Simulation summary

We ran WC on TaW6Mo [P2/m] (-1% biaxial strain in the (001) plane) and found that its electronic density of states near the Fermi level (within about 0.2 eV) is 0.423 states/eV per atom.
We ran GGA-PBE on CaCu5-type YNi5 (+1% isotropic strain within the (0001) plane) and found that its electronic density of states near the Fermi level (within about 0.2 eV) is 0.986 states/eV per atom, its spin polarization around the Fermi energy is -27.66 % and its maximum local spin moment is 0.349 μ_B.